First-principles data

gaseous C2H, name: ethynyl radical
functional: binary-encounter-Bethe (BEB) theory on Hartree-Fock orbitals with an ωB97M-V threshold
remark: not checked against measurements
electron energy at the peak of the ionization cross section: 74 eV

gallium-doped 4H-SiC (P6_3mc) containing 1.0×10²¹ cm⁻³ of substitutional Ga_Si (2.08% of that sublattice), periodic supercell, dopant charge state q = 0, h site next to 4 C, undoped r2SCAN cell parameters, site point group 3m, SOC not included
functional: DFT-r2SCAN
remark: not checked against measurements; another form is close in energy, and other methods may prefer it
shift of the valence band edge on doping (aligned at the host's cores): 0.090 eV
spectral weight kept by the valence band edge: 91 %
share of the valence band edge on Ga: 2.9 %
shift of the conduction band edge on doping (aligned at the host's cores): 0.080 eV
spectral weight kept by the conduction band edge: 99 %
share of the conduction band edge on Ga: 0.7 %

bare Ru(0001) versus methylated amorphous SiO2 (a model of SiOCH), with 2.8 Si-CH3 and 1.4 OH per nm², initial uptake of RuO4 after the inhibitor hexafluoroacetylacetone (enol) (100 Pa; a full layer wherever it stays), precursor at 10 Pa
functional: transition-state theory on r2SCAN+rVV10 (no better than guessing on published processes)
remark: this method missed its lab check on sticking probabilities; first steps on ideal surfaces, not a film's selectivity; one patch of a glass that a learned potential made; the slab may have a lower form; this approach missed its lab check on selectivity; uptake on Ru(0001) is rough; uptake on SiOCH may be too low
log10 of the uptake rate on Ru(0001) over that on SiOCH (150 °C): 5.8
log10 of the uptake rate on Ru(0001) over that on SiOCH (250 °C): 4.8
log10 of the uptake rate on Ru(0001) over that on SiOCH (350 °C): 4.1

single gas-phase pair of neutral Sr and Tl atoms, lowest-energy state found, classical scattering from the repulsive branch, as a function of c.m. collision energy
functional: scalar-relativistic Hartree-Fock
remark: not checked against measurements
momentum-transfer cross section (at 100 eV): 5.73 Å²
momentum-transfer cross section (at 300 eV): 3.57 Å²
momentum-transfer cross section (at 1000 eV): 2.03 Å²
momentum-transfer cross section (at 3000 eV): 1.11 Å²

plasma-free ALD of Mo metal on Mo(110) by successive pulses of Mo(CO)₆, O₂ and NH₃, doses: 10 Pa for 2 s then 100 Pa for 10 s then 100 Pa for 10 s, with 5 s purges
functional: a mean-field microkinetic model on rev-vdW-DF2 (worse than guessing on published processes)
remark: this model missed its lab check; the model has no sink for the precursor's carbon, so any that stays limits growth; saturation is unsure, as dense layers rebuild the surface; unlimited, CVD-like growth from an endless supply of gas, with solid C favoured
net Mo growth per cycle (400 °C): 120000 atoms/nm²

Hf on S's site in free-standing monolayer 2H-WS2
functional: dielectric-dependent range-separated hybrid r2SCAN
remark: such values missed their lab check
transition level above valence band (+1/0): 0.65 eV
transition level below conduction band (+1/0): 2.28 eV
transition level relative to the vacuum level (+1/0): -5.78 eV
transition level above valence band (0/-1): 3.02 eV
transition level below conduction band (0/-1): -0.09 eV
transition level relative to the vacuum level (0/-1): -3.42 eV

a free-standing (001) film of 6 cation layers cut from polar orthorhombic (Pca21) Hf0.5Zr0.5O2, polar axis c, Hf and Zr in alternate planes, with 1 H2O taken up on each face per 26 Å² cell, faces named by its polarization as cut
functional: HSE06 on r2SCAN+rVV10 geometries
remark: not checked against measurements; the film left that phase as it relaxed, and what it became depends on the search; sensitive to the arrangement of H; the k-mesh can miss a band edge
ionisation energy (polarization's positive face): 7.73 eV
ionisation energy (polarization's negative face): 7.19 eV
electron affinity (polarization's positive face): 2.06 eV
electron affinity (polarization's negative face): 1.51 eV
calculated band gap (counting any surface states): 5.67 eV

ZrCl₄ on the (001) face of fluorinated monoclinic HfO₂ with 7.6 bridging F/nm², undissociated, 0.95 molecules/nm²
functional: rev-vdW-DF2//r2SCAN+rVV10
remark: not checked against measurements; one of several forms of this termination; the surface is metastable, as it has a lower form
adsorption energy (negative if bound): -2.07 eV

aqueous cleavage of the Si-O bond of SiF2-O in the ring SiF2O(SiH2O)3 (a cluster model of SiO2) by water, +3 explicit H2O, pure H2O, associative
functional: ωB97M-V/SMD//B3LYP-D4
remark: this method missed its lab check
gas-phase electronic part of the Gibbs energy barrier at 25 °C: 52.2 kJ/mol
continuum solvation part of the Gibbs energy barrier at 25 °C: -58.6 kJ/mol
zero-point part of the Gibbs energy barrier at 25 °C: 0.8 kJ/mol
thermal enthalpy part of the Gibbs energy barrier at 25 °C: -2.2 kJ/mol
entropic (-TΔS) part of the Gibbs energy barrier at 25 °C: 53.1 kJ/mol

reaction cyclo[C(CH2CH3)CH2CHCHCHCH]* → PhEt* + H* on Ru(0001), PhEt: ethylbenzene
functional: rev-vdW-DF2
remark: this method missed its lab check
activation barrier from the adsorbed reactant: 0.46 eV

gaseous CH2CCl
functional: ωB97M-V//ωB97X-D3(BJ)
remark: not checked against measurements
adiabatic ionization energy: 8.01 eV

cyclo[CH2CH2CH2CH2CHCH] adsorbed on Si/Ti-terminated C54-TiSi2(131) (axes a < b < c)
functional: r2SCAN+rVV10//rev-vdW-DF2
remark: the same calculation in rev-vdW-DF2 missed its lab check on binding energies
harmonic free energy of adsorption at 10 Pa (200 °C): 0.08 eV
harmonic free energy of adsorption at 10 Pa (300 °C): 0.37 eV
harmonic free energy of adsorption at 10 Pa (400 °C): 0.65 eV

Al3 Ni5 (No. 65), cell chosen so that a < b
functional: TASK
remark: not checked against measurements
ballistic conductance per area (across the (001) plane): 0.657 ×10¹⁵ S/m²
ballistic conductance per area (across the (100) plane): 0.654 ×10¹⁵ S/m²
ballistic conductance per area (across the (010) plane): 0.458 ×10¹⁵ S/m²
ballistic conductance per area (across the (110) plane): 0.578 ×10¹⁵ S/m²
ballistic conductance per area (across the (101) plane): 0.642 ×10¹⁵ S/m²
ballistic conductance per area (across the (011) plane): 0.628 ×10¹⁵ S/m²

alpha-aluminum(III) oxide (No. 167), arsenic at the aluminum position, +2 charge state, 1 × 10²⁰ defects per cm³, excluding scattering by free carriers, isotropic average
functional: HSE06 (partly with r2SCAN force constants) + T-matrix and Boltzmann transport
remark: the same calculation in r2SCAN missed its lab check on dopants that give free carriers; the defect's scattering is probably a little low
reduction of the lattice thermal conductivity at 300 K: 17 %
added thermal resistivity at 300 K: 5.3 m K/kW

interstitial H in amorphous In-Ga-Zn oxide (In:Ga:Zn = 2:1:3), mean over O sites bonded to 1 In + 3 Zn
functional: DFT-r2SCAN
remark: a learned potential made the glass; not checked against measurements
energy relative to the average O site (charge +1): -0.05 eV

a parallel bilayer of MgCl2 on H-MoTe2 midway between AbA BcA and AbA CaB stacking, sites lettered from the bottom, anions in capitals, strained to a common lattice
functional: HSE06-D3(BJ) on r2SCAN+rVV10 geometries
remark: not checked against measurements; sensitive to the layer spacing, which this method didn't relax
energy relative to AbA BcA stacking: 20.28 meV per unit cell

an adlayer of CH2CHCH2 on Si-terminated MnP-type RhSi(011) (axes b < a < c), 1.58 nm² cell
functional: r2SCAN+rVV10//rev-vdW-DF2
remark: not checked against measurements
mean formation energy per adsorbate (0.6 per nm², against CH4(g) and H2(g)): 2.38 eV
mean formation energy per adsorbate (1.9 per nm², against CH4(g) and H2(g)): 2.44 eV
mean formation energy per adsorbate (2.5 per nm², against CH4(g) and H2(g)): 2.47 eV
mean formation energy per adsorbate (3.8 per nm², against CH4(g) and H2(g)): 2.61 eV
mean formation energy per adsorbate (4.4 per nm², against CH4(g) and H2(g)): 2.66 eV
mean formation energy per adsorbate (5.1 per nm², against CH4(g) and H2(g)): 2.78 eV

Al₀.₇₅Sc₀.₂₅N:Be (layered hexagonal, planarity enforced, Be = 6.25% of cations, compensating V_N = 2.08% of N sites), unstressed, disorder represented by a single Al₃₃Sc₁₂Be₃N₄₇ quasirandom cell
functional: r2SCAN+rVV10
mean Bader charge of Al: 2.51 e
mean Bader charge of Sc: 1.87 e
mean Bader charge of Be: 1.73 e
mean Bader charge of N: -2.35 e

InGaZnO₄ (amorphous, low density, 4.75 g/cm³), Ga atom (bonded to 4 O at 1.79 to 1.86 Å), undefected host, quenched structure no. 7
functional: HSE06 on r2SCAN geometries
remark: such values missed their lab check; a learned potential made the glass
quadrupole coupling C_Q of ⁷¹Ga: -9.4 MHz

random hcp Ru0.917Ta0.083 alloy
functional: DFT-r2SCAN
lattice constant a: 2.725 Å
lattice constant c: 4.307 Å
mean Ru-Ru bond length: 2.691 Å
mean Ru-Ta bond length: 2.719 Å
mean Ta-Ta bond length: 2.856 Å

the gas-phase dissociative ionization e⁻ + Ir(C2H4) → Ir⁺ + C2H4 + 2 e⁻
functional: CCSD(T)//ωB97X-D3(BJ)
remark: not checked against measurements; a large triples correction; a ground state's spin is unsure
thermochemical threshold energy at 0 K: 10.70 eV

N2O adsorbed on bare α-quartz SiO2(0001), closed by siloxane bridges, coverage 0.70 per nm², intact
functional: ωB97M-V//r2SCAN+rVV10
remark: not checked against measurements
adsorption energy (negative if bound): -0.23 eV

beta-Si3N4 (P63/m), interstitial Zn
functional: DFT-HSE06
distance from the Zn atom to its nearest neighbour, N (charge +2): 2.20 Å
distance from the Zn atom to its nearest neighbour, N (charge +1): 2.42 Å
distance from the Zn atom to its nearest neighbour, N (charge 0): 2.62 Å
distance from the Zn atom to its nearest neighbour, N (charge -2): 2.58 Å

elemental silicon, interstitial carbon atom complexed with substitutional germanium, charge -1, spin 1/2, about Cs symmetry, nucleus: Si with 4 Si at 2.32 to 2.36 Å, 3.69 Å from the atom with the most spin, mean of 2 alike
functional: r2SCAN on HSE06 geometries
net spin on the atom (in its Voronoi cell): 0.026 electrons